Q: What does r²SCAN+rVV10 give for AgCuHgZnBr6 in C2, no. 5?
A: The average volume per atom is 28.5 Å^3/atom.

Q: What does r²SCAN+rVV10 give for Pb4LaAgSe6 in I41/amd, no. 141?
A: The average volume per atom is 28.1 Å^3/atom.